Simulation summary

Formula, System, Functional, Remark, Ordinary weak-field Hall coefficient at 295 K (negative if electron-like) [×10⁻¹⁰ m³/C]
half-Heusler MgPtSb, r2SCAN structure, HSE06 + Boltzmann transport with a constant mean free path, the same calculation in r2SCAN missed its lab check, 2.43